Calculated properties

metal-ferroelectric-metal stack of (001)-oriented P4mm PbTiO3 and Cr(001) electrodes at zero bias, 16 cation planes thick, ending in TiO2 below and PbO above, bcc Cr strained to fit the film, abrupt single-domain model, polarized away from the top interface, planes counted from the interface that the polarization points away from by r2SCAN+rVV10 (remark: not checked against measurements) -> mean cation Bader charge in cation plane 7 1.42 e, mean cation Bader charge in cation plane 8 2.28 e, mean cation Bader charge in cation plane 9 1.43 e, mean cation Bader charge in cation plane 10 2.28 e, mean cation Bader charge in cation plane 11 1.43 e, mean cation Bader charge in cation plane 12 2.28 e
a shorted capacitor of polar (Pca21) Hf0.5Zr0.5O2 (001) between Ti-ended TiN(111) electrodes, 8 cation planes thick, ordered alloy, rock-salt TiN strained to fit the film, single domain, polarization counted from cubic fluorite, with Ga in place of all the outermost cations and 1/2 O removed for each outermost cation at its top interface, polarized away from the top interface, planes counted from the interface that the polarization points away from by r2SCAN+rVV10 (remark: not checked against measurements; an interface reacted; the film became distorted at an interface) -> mean cation Bader charge in cation plane 7 2.55 e, mean cation Bader charge in cation plane 8 2.00 e